First-principles data

| crystal | space group | system | method | net magnetic moment μ [μB/atom] |
|---|---|---|---|---|
| Ir3Co2 | I4/mmm | - | MS-B86bl | 0.56 |
| Sr$_3$Fe$_2$O$_4$Br$_2$ | No. 139 | on the lattice of Sr3Fe2O4Cl2 | HSE06 | 0.73 |
| Au$_2$Co$_2$TeO$_6$ | No. 12 | +3% biaxial strain in the (010) plane | optB86b-vdW+SOC | 0.54 |
| CsTlRuCl$_6$ | No. 216 | - | PBEsol | 0.22 |
| LiFeBr$_2$I$_2$ | No. 5 | +0.75% biaxial strain in the (001) plane | HSEsol | 0.00 |
| Fe$_3$Co$_4$Ni$_5$ | No. 25 | +1.5% biaxial strain in the (001) plane, other dimensions held | PBEsol | 1.45 |
| InRuO$_3$ | No. 62 | - | r2SCAN | 0.20 |
| CoCu$_3$ | No. 129 | - | r2SCAN+rVV10 | 0.43 |